According to PBEsol ΔSCF on r²SCAN+rVV10 geometries, a surface O atom (bonded to H and 2 Al; donating an H bond to O; 2.5 Å below the adsorbate-free surface's top heavy atom) beside the adsorbed product of the step O-H* + Si2Cl6 → O-Si(SiCl3)Cl2* + HCl (SiCl3 = trichlorosilyl) on Al₂O₃ (amorphous, 7.2 surface OH per nm²) (adsorption density 0.90 nm⁻²) (remark: its lab check passed, but had no case like this; one small patch, and a learned potential made the glass; the surface is metastable, as it has a lower form; the product may have lower forms) has an O 1s core-level binding energy (CLBE, from the surface's pre-adsorption vacuum level, aligned to one measured peak) of 537.55 eV and a ΔBE(O 1s) vs. the substrate peak of 1.51 eV.

According to r²SCAN ΔSCF on r²SCAN+rVV10 geometries, an O atom (bonded to C; one of 2 alike) of intact adsorbed Co(CO)3(NO) on HfO₂ (amorphous, 6.7 surface OH per nm²) (adsorption density 0.84 nm⁻²) (remark: its lab check passed, but had no case like this; one small patch, and a learned potential made the glass; less sure, as electrons probably drifted into a level that the hole pulls down) has an O 1s core-level binding energy (CLBE, from the surface's pre-adsorption vacuum level, aligned to one measured peak) of 539.07 eV, a ΔBE(O 1s) vs. the substrate peak of 4.72 eV and a final-state term of ΔEB(O 1s) relative to the substrate peak of 0.89 eV.

According to r²SCAN ΔSCF on r²SCAN+rVV10 geometries, a surface O atom (bonded to H and Si, and to Mn of the adsorbate; 0.1 Å above the adsorbate-free surface's top heavy atom) beside the adsorbed product of the step O-H* + MnCp2 → O-Mn(C5H5)* + CpH on α-cristobalite SiO₂(101) with 4.9 Q³ silanols/nm² (adsorption density 0.61 nm⁻²) (remark: its lab check passed, but had no case like this; the product may have lower forms) has an O 1s core-level binding energy (CLBE, from the surface's pre-adsorption vacuum level, aligned to one measured peak) of 539.20 eV, a ΔBE(O 1s) vs. the substrate peak of 1.23 eV, an initial-state contribution to the substrate-referenced oxygen 1s binding-energy shift of 1.03 eV and a final-state term of ΔEB(O 1s) relative to the substrate peak of 0.20 eV.